First-principles data

Calculations on an ordered monolayer of the thiol C11H24OS (R-SH → RS* + ½ H2, R = 11-hydroxyundecyl) on bare W(110) surface (4.04 molecules per square nanometre, with 2 in the computational cell) with rev-vdW-DF2 (remark: not checked against measurements) yield a reaction energy per molecule relative to the uncoated surface and gas-phase molecules (negative = favorable) of -3.33 eV, an area-normalized reaction energy with respect to the uncoated substrate and the vapor (negative values favorable) of -13.5 eV/nm² and a bare-surface work function Φ0 of 5.07 eV.

With rev-vdW-DF2, we obtain for an ordered monolayer of the carboxylic acid C9H18O2 (R-COOH → RCOO* + ½ H2, R = octyl) on bare Cu(111) (3.64 molecules per nm², 1 per cell) (remark: not checked against measurements) a reaction energy per molecule relative to the uncoated surface and gas-phase molecules (negative = favorable) of -1.20 eV, an area-normalized reaction energy with respect to the uncoated substrate and the vapor (negative values favorable) of -4.4 eV/nm² and a bare-surface work function Φ0 of 5.07 eV.

With BEEF-vdW on rev-vdW-DF2 geometries, we obtain for an ordered monolayer of the carboxylic acid C12H22O2 (R-COOH → RCOO* + H*, R = undec-10-enyl, H* on a surface anion) on clean monoclinic HfO2(-111) (4.58 molecules per square nanometre, with 2 in the computational cell) (remark: not checked against measurements) a reaction energy per molecule relative to the uncoated surface and gas-phase molecules (negative = favorable) of -2.09 eV.

Calculations on an ordered monolayer of the thiol C10H5F17S (R-SH → RS* + H*, R = 1H,1H,2H,2H-perfluorodecyl, H* on a surface anion) on bare α-Al2O3(0001) (2.56 molecules per nm², 1 per cell) with rev-vdW-DF2 (remark: not checked against measurements) yield a reaction energy per molecule relative to the uncoated surface and gas-phase molecules (negative = favorable) of -2.34 eV and an area-normalized reaction energy with respect to the uncoated substrate and the vapor (negative values favorable) of -6.0 eV/nm².

With BEEF-vdW on rev-vdW-DF2 geometries, we obtain for an ordered monolayer of the carboxylic acid C19H38O2 (R-COOH → RCOO* + H*, R = octadecyl, H* on a surface anion) on bare Cu2O(111) surface (3.23 molecules per square nanometre, with 1 in the computational cell) (remark: not checked against measurements; a non-stoichiometric surface may be more stable; protons moved, so the layer isn't quite the equation's product; includes a rearrangement of the surface) a reaction energy per molecule relative to the uncoated surface and gas-phase molecules (negative = favorable) of -2.59 eV.

Calculations on an ordered monolayer of the phosphonic acid C6H6F9O3P (R-PO(OH)2 → RPO3H* + ½ H2, R = 1H,1H,2H,2H-perfluorohexyl) on bare Mo(110) surface (3.58 molecules per square nanometre, with 1 in the computational cell) with r2SCAN+rVV10 on rev-vdW-DF2 geometries (remark: not checked against measurements) yield a reaction energy per molecule relative to the uncoated surface and gas-phase molecules (negative = favorable) of -3.36 eV and a bare-surface work function Φ0 of 4.76 eV.